Calculated properties

Formula, Space group, Method, Remark, Enthalpy of mixing ΔH_mix from the Imm2 end members NaLaZr2O6 and NaLaHf2O6 [meV/atom]
NaLaHfZrO6, Cm, PBEsol, doubtful: the cell and its end members may not have kept one structure, 0.076